First-principles data

We ran DFT-r2SCAN on tungsten on the zirconium site (site 1 of 2) in Ti2Zr3N5 in #12 (substituted fraction x = 1/15) and found that its ΔE_sub is 3.76 eV.

We ran r2SCAN+SOC on bismuth on the silicon site in CsCl-type FeSi (substituted fraction x = 1/16) and found that its ΔE_sub is 6.74 eV.